Simulation summary

According to transition-state theory on r²SCAN+rVV10, HfCl4 adsorbed on a full inhibitor layer of trimethoxy(propyl)silane (bound by Si(nPr)(OMe)3 → SiC6H15O3* + ½ H2; 1.9 per nm²), less one molecule per cell, on clean Ru(0001) surface (1.57 nm² cell, gas at 10 Pa) (remark: not checked against measurements; with estimated vibrations) has a log10 of the fractional coverage of physisorbed or chemisorbed intact molecules in equilibrium with the gas at 250 °C, not counting reactions of 0.0. At the HSE06 (partly with r²SCAN force constants) + T-matrix and Boltzmann transport level, As on Al's site in wurtzite AlN [P63mc] (charge -2, As relaxed off the site, no free-carrier scattering, averaged over directions) (remark: the same calculation in r2SCAN missed its lab check on dopants that give free carriers; the defect's scattering is probably a little low; from a small supercell, whose images affect the defect strongly) shows a κ_lat(300 K) at a defect concentration of 1×10¹⁷ cm⁻³ of 338 W/(m·K), a κ_lat(300 K) at a defect concentration of 1×10¹⁸ cm⁻³ of 319 W/(m·K), a lattice thermal conductivity κl (300 K, 1e19 defects/cm³) of 229 W/(m·K) and a phonon thermal conductivity at room temperature and a defect density of 1 × 10²⁰ cm⁻³ of 92.2 W/(m·K). According to r²SCAN-D4//ωB97X-D3(BJ), the gas-phase dissociative ionization e⁻ + GaMe2(OAc) → GaMe2 + OAc⁺ (rearranged) + 2 e⁻ (remark: not checked against measurements) has an Eth (thermochemical, 0 K) of 12.69 eV. According to PBEsol ΔSCF on r²SCAN+rVV10 geometries, a surface Si atom (bonded to 3 Si, and to Si of the adsorbate; 1.1 Å below the adsorbate-free surface's top heavy atom) beside reacted SiCl2 (inserted into a surface Si-Si bond) on hydrogen-passivated Si(100)-2×1 surface with a single H on every dimer atom (coverage 0.85 per nm²) (remark: its lab check passed, but had no case like this; other products may be lower) has a binding energy Eb of the silicon 2p3/2 level with respect to the vacuum level of the surface without adsorbates (calibrated to one measured line) of 104.00 eV and a ΔEB(Si 2p3/2) relative to the substrate line of 0.01 eV. At the HSE06 hybrid DFT level, Zn on Si's site in Si2N2O [Cmc21] (charge 0, spin 1, about C1 symmetry, nucleus: Zn with 1 O at 1.82 Å and 3 N at 1.92 to 1.99 Å, part of the defect, 1.95 Å from the atom with the most spin) (remark: the isotropic part lacks core polarization) shows a ⁶⁷Zn isotropic hyperfine interaction A_iso of -19.4 MHz and an axial component (A∥ − A_iso)/2 of the ⁶⁷Zn hyperfine tensor of 1.43 MHz. At the scalar-relativistic MP2 level, a neutral He atom interacting with a neutral Sc atom in vacuum (lowest electronic state found, relative to the separate atoms) (remark: not checked against measurements) shows a V(r = 3.25 Å) of 0.073 eV and a V(r = 3.5 Å) of 0.041 eV. According to optB88-vdW//rev-vdW-DF2, an adlayer of atomic N on N-terminated ε-TaN(10-11) (1.12 nm² cell) (remark: not checked against measurements; the surface itself rearranges; a forced packing, past saturation) has an average formation energy per adsorbate at a coverage of 11.6 nm⁻², relative to gas-phase N2 of 0.45 eV. According to optB88-vdW//rev-vdW-DF2, SiBr2I(a) → SiBr2(a) + I(a) on the Si-terminated (112) face of the tetragonal polymorph of WSi2 (remark: not checked against measurements) has an energy change of the surface reaction, each species adsorbed on its own of -0.44 eV. According to optB88-vdW//rev-vdW-DF2, SiI3CH3(ads) → SiI2CH3(ads) + I(ads) on the Cu(111) surface (remark: not checked against measurements) has an energy change of the surface reaction, each species adsorbed on its own of -0.53 eV. At the PW6B95-D3(BJ)//ωB97X-D3(BJ) level, the gas-phase oxidative addition RhCl(PF3)2 + HCl → RhHCl2(PF3)2 (remark: the same calculation in ωB97M-V missed its lab check on transition metals' reaction enthalpies) shows a heat of reaction ΔH at 298 K of -52.0 kJ mol⁻¹. At the HSE06+rVV10 on r²SCAN+rVV10 geometries level, lone bismuth atom on a free-standing one-layer 1T-ZrS2 membrane with one missing S atom in the top face (remark: the same calculation in r2SCAN+rVV10 missed its lab check; may not be converged) shows a depth of the deepest binding site below the free-atom energy (positive if bound) of 2.96 eV, a saddle-point energy for passing through, measured from the free-atom limit of 0.81 eV, a ΔE at the most stable site, relative to an adatom on the defect-free sheet of -2.40 eV and an ETS for penetration vs. adatom on the pristine sheet of 1.37 eV. According to HSE06 hybrid DFT, interstitial Fe (Fe_i) in wurtzite GaN [P63mc] (remark: a lower state may be missing; less sure for a partly filled d or f shell; the host's gap may be too narrow; this method missed its lab check) has a (2+/1+) charge transition level above the VBM of 1.78 eV and a (2+/1+) charge transition level below the CBM of 1.43 eV. According to ωB97M-V//ωB97X-D3(BJ), the gas-phase dissociative ionization e⁻ + LaCl2(NEtMe) → LaCl2⁺ + NEtMe + 2 e⁻ (remark: not checked against measurements) has an Eth (thermochemical, 0 K) of 9.69 eV. According to rev-vdW-DF2 on r²SCAN+rVV10 geometries, the reaction Ti-O + H2 → Ti-H + H-O of one molecule with one Ti-O bond in amorphous TiO2 (at one 1.82 Å bond picked for a low product, with the attacked Ti bonded to 5 O, and the leaving O to 2 Ti at an angle of 146° to the bond) (remark: the same calculation in r2SCAN+rVV10 missed its lab check on reaction energies; a learned potential made the glass; other bonds change too; the search is unsure in glasses with a metal; reducing the cations instead may be far more favourable; the attacked bond doesn't fully break) has a reaction energy relative to the gas-phase molecule and the pristine glass (negative = exothermic) of 0.50 eV. According to r²SCAN+rVV10, a substrate-free ZrO2 film with a thickness of 10 cation layers, cut parallel to the (111) plane of the polar Pca21 crystal (polar axis c, with 1 × (F⁻ added on the positive face and O replaced by F on the negative face) per 46 Å² cell) (remark: not checked against measurements) has a mean M–(μ_4-O) bond distance on the face with negative bound charge of 2.19 Å and an average partial charge (Bader) of O with cation coordination number 4 at the negative polar surface of -1.34 e. At the HSE06-D3(BJ)//r²SCAN+rVV10 level, the etch step (*O)3SiH + HF(g) + NH3(g) → (*O)3SiF + H2(g) + NH3(g) (HF replacing H, with NH3 as the proton's relay) on α-cristobalite SiO2(101) with 4.9 Si-H per nm² (1.63 nm² cell) shows a calculated HOMO–LUMO gap of the thin slab before the step, including surface states of 8.44 eV, a HOMO level of the slab before the etch step (E_vac = 0) of -8.95 eV, a slab LUMO energy vs. vacuum before the reaction step of -0.51 eV, a calculated thin-slab band gap including surface states after the reaction step and removal of any gaseous product of 8.49 eV, an E_HOMO of the reacted slab (E_vac = 0, any gas product removed) of -9.13 eV and a lowest unoccupied eigenvalue of the reacted slab, referenced to the vacuum level, with no gas-phase products present of -0.63 eV.